Formula	Symmetry	Theory	ΔE_mix vs. R3c NaTaO3 and R3c NaNbO3 [meV per atom]
ordered NaTa0.5Nb0.5O3	#146	SCAN	1.204